Computed values

We ran r2SCAN molecular dynamics on the recoil ejection of H from the surface of H/Ge(100)-(2×1) (two H per dimer, one on each atom) (kick 50° from the outward normal at a random open azimuth to the H atom, which has 1 H-Ge bond to the surface and is outermost, 1.28 nm² cell at 0 K) (remark: not checked against measurements) and found that its estimated kinetic energy remaining in the outward motion of H once free of the surface, given a recoil of 3.892 eV is 0.04 eV, its estimated kinetic energy remaining in the outward motion of H once free of the surface, given a recoil of 5.302 eV is 0.54 eV and its estimated kinetic energy remaining in the outward motion of H once free of the surface, given a recoil of 7.343 eV is 1.27 eV.

When the recoil ejection of H from the surface of Si(100)-(2×1), with one H on each dimer atom, then modified (added HF: 2.5 per nm²) (kick along the outward normal to the H atom, which has 1 H-Si bond to the surface and lies 0.31 Å below the highest atom, 1.18 nm² cell at 0 K) is calculated with r2SCAN molecular dynamics (remark: not checked against measurements), the estimated kinetic energy remaining in the outward motion of H once free of the surface, given a recoil of 3.707 eV is 0.09 eV and the estimated kinetic energy remaining in the outward motion of H once free of the surface, given a recoil of 5.215 eV is 1.65 eV.